{"formula": "tetragonal Rb2VBr4", "sg": "I4/mmm, No. 139", "xc": "r2SCAN+U+rVV10", "density of states effective mass for electrons [mₑ]": 3.6, "effective density of states in the conduction band at room temperature [per cm³]": 1.7e+20, "ΔE to next CB (same spin) [eV]": 0.20, "m_h* [mₑ]": 7.4, "hole DOS effective mass [mₑ]": 8.5, "valence-band effective DOS at room temperature [per cm³]": 6.2e+20}
{"formula": "triclinic C12H8ClN3OS", "sg": "P-1, No. 2", "xc": "r2SCAN+rVV10", "density of states effective mass for electrons [mₑ]": 5.4, "effective density of states in the conduction band at room temperature [per cm³]": 3.1e+20, "gap to the next-higher conduction band [eV]": 0.01, "m_h* [mₑ]": 24, "hole DOS effective mass [mₑ]": 10, "valence-band effective DOS at room temperature [per cm³]": 8.2e+20}
{"formula": "Co3FeO8", "sg": "Cc", "xc": "r2SCAN+U", "density of states effective mass for electrons [mₑ]": 5.7, "effective density of states in the conduction band at room temperature [per cm³]": 3.4e+20, "ΔE to next CB (same spin) [eV]": 0.09, "exchange splitting between the conduction band minima of the two spin channels [eV]": 1.14, "m_h* [mₑ]": 7.3, "hole DOS effective mass [mₑ]": 6.1}
{"formula": "triclinic C2H6OSe", "sg": "P-1, No. 2", "xc": "r2SCAN+rVV10", "density of states effective mass for electrons [mₑ]": 0.99, "effective density of states in the conduction band at room temperature [per cm³]": 2.5e+19, "gap to the next-higher conduction band [eV]": 0.45, "m_h* [mₑ]": 6.3, "hole DOS effective mass [mₑ]": 8.6, "valence-band effective DOS at room temperature [per cm³]": 6.4e+20}
{"formula": "monoclinic Ca2GaTaO6", "sg": "P2_1/c, No. 14", "xc": "DFT-r2SCAN", "density of states effective mass for electrons [mₑ]": 2.0, "effective density of states in the conduction band at room temperature [per cm³]": 7e+19, "gap to the next-higher conduction band [eV]": 0.00, "m_h* [mₑ]": 4.8, "hole DOS effective mass [mₑ]": 9.8, "valence-band effective DOS at room temperature [per cm³]": 7.7e+20}
{"formula": "orthorhombic MgC2O4·2H2O", "sg": "Fddd, No. 70", "xc": "r2SCAN+rVV10", "density of states effective mass for electrons [mₑ]": 4.9, "effective density of states in the conduction band at room temperature [per cm³]": 2.7e+20, "gap to the next-higher conduction band [eV]": 0.00, "m_h* [mₑ]": 6.6, "hole DOS effective mass [mₑ]": 10, "valence-band effective DOS at room temperature [per cm³]": 8.4e+20}
{"formula": "tetragonal K2SCl4", "sg": "I4/mmm, No. 139", "xc": "r2SCAN+rVV10", "density of states effective mass for electrons [mₑ]": 3.6, "effective density of states in the conduction band at room temperature [per cm³]": 1.7e+20, "gap to the next-higher conduction band [eV]": 0.74, "m_h* [mₑ]": 9.2, "hole DOS effective mass [mₑ]": 13, "valence-band effective DOS at room temperature [per cm³]": 1.2e+21}
{"formula": "triclinic Y7C2NI12", "sg": "P-1, No. 2", "xc": "r2SCAN+rVV10", "density of states effective mass for electrons [mₑ]": 2.1, "effective density of states in the conduction band at room temperature [per cm³]": 7.7e+19, "gap to the next-higher conduction band [eV]": 0.12, "m_h* [mₑ]": 9.0, "hole DOS effective mass [mₑ]": 5.9, "valence-band effective DOS at room temperature [per cm³]": 3.6e+20}
{"formula": "monoclinic KAgHoCl5", "sg": "C2/c, No. 15", "xc": "r2SCAN+rVV10", "density of states effective mass for electrons [mₑ]": 0.57, "effective density of states in the conduction band at room temperature [per cm³]": 1.1e+19, "gap to the next-higher conduction band [eV]": 0.36, "m_h* [mₑ]": 6.0, "hole DOS effective mass [mₑ]": 4.5, "valence-band effective DOS at room temperature [per cm³]": 2.4e+20}
{"formula": "KMgBr2Cl", "sg": "P21/m", "xc": "r2SCAN+rVV10", "density of states effective mass for electrons [mₑ]": 0.36, "effective density of states in the conduction band at room temperature [per cm³]": 5.4e+18, "gap to the next-higher conduction band [eV]": 0.86, "m_h* [mₑ]": 4.3, "hole DOS effective mass [mₑ]": 8.1, "valence-band effective DOS at room temperature [per cm³]": 5.8e+20}
{"formula": "monoclinic GaZrF5", "sg": "C2/c, No. 15", "xc": "DFT-r2SCAN", "density of states effective mass for electrons [mₑ]": 13, "effective density of states in the conduction band at room temperature [per cm³]": 1.2e+21, "gap to the next-higher conduction band [eV]": 0.04, "m_h* [mₑ]": 1.9, "hole DOS effective mass [mₑ]": 2.4, "valence-band effective DOS at room temperature [per cm³]": 9.2e+19}
{"formula": "rhombohedral La6TcO12", "sg": "R-3, No. 148", "xc": "DFT-r2SCAN", "density of states effective mass for electrons [mₑ]": 9.5, "effective density of states in the conduction band at room temperature [per cm³]": 7.3e+20, "ΔE to next CB (same spin) [eV]": 0.00, "exchange splitting between the conduction band minima of the two spin channels [eV]": 0.39, "m_h* [mₑ]": 9.3, "hole DOS effective mass [mₑ]": 4.7}
{"formula": "tetragonal PbCuF4", "sg": "I4/mcm, No. 140", "xc": "DFT-r2SCAN", "density of states effective mass for electrons [mₑ]": 4.5, "effective density of states in the conduction band at room temperature [per cm³]": 2.4e+20, "ΔE to next CB (same spin) [eV]": 0.01, "m_h* [mₑ]": 2.4, "hole DOS effective mass [mₑ]": 2.1, "valence-band effective DOS at room temperature [per cm³]": 7.8e+19}
{"formula": "orthorhombic MnTi2NbO8", "sg": "Cmmm, No. 65", "xc": "r2SCAN+U", "density of states effective mass for electrons [mₑ]": 11, "effective density of states in the conduction band at room temperature [per cm³]": 9.5e+20, "ΔE to next CB (same spin) [eV]": 0.52, "m_h* [mₑ]": 3.9, "hole DOS effective mass [mₑ]": 10, "valence-band effective DOS at room temperature [per cm³]": 7.9e+20}
{"formula": "FER-type zeolite silicon(IV) oxide", "sg": "Immm, No. 71", "xc": "DFT-r2SCAN", "density of states effective mass for electrons [mₑ]": 0.65, "effective density of states in the conduction band at room temperature [per cm³]": 1.3e+19, "gap to the next-higher conduction band [eV]": 0.83, "m_h* [mₑ]": 4.1, "hole DOS effective mass [mₑ]": 5.0, "valence-band effective DOS at room temperature [per cm³]": 2.8e+20}
{"formula": "As2O2Cl6", "sg": "P21/c", "xc": "r2SCAN+rVV10", "density of states effective mass for electrons [mₑ]": 1.1, "effective density of states in the conduction band at room temperature [per cm³]": 2.9e+19, "gap to the next-higher conduction band [eV]": 0.21, "m_h* [mₑ]": 13, "hole DOS effective mass [mₑ]": 20, "valence-band effective DOS at room temperature [per cm³]": 2.3e+21}